{"compound": "ordered W0.75Mo0.25O3", "space_group": "P4mm", "system": "neutral V_{W} (site 3 of 3), supercell of 32 atoms", "method": "DFT (PBE)", "remark": "doubtful: the moment doesn't fit the electron count, so bands are partly filled on this k-mesh", "net spin magnetic moment per cell [μB]": 5.778, "maximum site-projected spin moment [μB]": 1.206}
{"compound": "ordered Ba0.5Sr0.5TiO3", "space_group": "Pm", "system": "vanadium-for-Ti substitution (site 2 of 2), with 25% vanadium", "method": "revPBE", "remark": "doubtful: the moment doesn't fit the electron count, so bands are partly filled on this k-mesh", "net spin magnetic moment per cell [μB]": 0.880, "maximum site-projected spin moment [μB]": 0.636}
{"compound": "α-quartz GeO2", "space_group": "P3121", "system": "N substituting for O, 1 in 18", "method": "DFT (PBEsol)", "net spin magnetic moment per cell [μB]": 1, "maximum site-projected spin moment [μB]": 0.969}
{"compound": "cubic SrTiO3", "space_group": "Pm-3m", "system": "V substituting for Ti, 25% V", "method": "SCAN", "net spin magnetic moment per cell [μB]": 1, "maximum site-projected spin moment [μB]": 0.788}
{"compound": "tetragonal MoO6Sr2Zn", "system": "Ta_{Mo}, 1/4 substitution", "method": "r2SCAN+D3(BJ)-ATM", "remark": "doubtful", "net spin magnetic moment per cell [μB]": 1}
{"compound": "Li3PS2Se2", "space_group": "P-421m", "system": "neutral Li-on-Se antisite, 32-atom cell", "method": "DFT (r2SCAN)", "remark": "doubtful", "net spin magnetic moment per cell [μB]": 0.333, "maximum site-projected spin moment [μB]": 0.063}
{"compound": "lithium hexafluoromanganate(IV)", "space_group": "P42/mnm", "system": "neutral V_{F} (site 1 of 2), supercell of 36 atoms", "method": "DFT (PBEsol)", "net spin magnetic moment per cell [μB]": 13}
{"compound": "ordered Ge1.5Si1.5N4", "space_group": "P-6", "system": "Ga_{Si}, 1/6 substitution", "method": "PBE+D3(BJ)", "remark": "doubtful: the moment doesn't fit the electron count, so bands are partly filled on this k-mesh", "net spin magnetic moment per cell [μB]": 0.778, "maximum site-projected spin moment [μB]": 0.061}
{"compound": "zinc telluride", "space_group": "I-4m2", "system": "neutral V_{Zn}, -1% biaxial strain in the (001) plane, 32-atom supercell", "method": "DFT (PBE)", "net spin magnetic moment per cell [μB]": 0.011, "maximum site-projected spin moment [μB]": 0.001}
{"compound": "HfS4Sn", "space_group": "P3m1", "system": "Cl_{S} (site 2 of 4), 1/16 substitution", "method": "PBE+D3(BJ)", "remark": "doubtful", "net spin magnetic moment per cell [μB]": 0.234, "maximum site-projected spin moment [μB]": 0.017}
{"compound": "MoSSe", "system": "Ta_{Mo} in a sheet, 1/12 substitution", "method": "DFT (PBE)", "net spin magnetic moment per cell [μB]": 0.983, "maximum site-projected spin moment [μB]": 0.092}
{"compound": "AuBr", "system": "Te substituting for Br in a sheet, 25% Te", "method": "DFT (r2SCAN)", "remark": "doubtful: the cells may differ in a second way, such as a distortion that only some of them made, so their differences needn't come from the stated change", "net spin magnetic moment per cell [μB]": 0.375, "maximum site-projected spin moment [μB]": 0.111}